DFT results

Q: What does rev-vdW-DF2 give for Al(C2H5)3 on Al-terminated Al3Ta(110) with 5.0 preadsorbed C2H5 per nm² (1.4 nm² cell) (remark: it may split as it lands)?
A: The Al-C bond length within the adsorbate is 1.98 Å and the C-C bond length within the adsorbate is 1.54 Å.